formula & space group & functional & calculated smallest direct gap [eV] \\
\hline
Br₂Li₄O & I4/mmm, #139 & HSE06 & 6.200 \\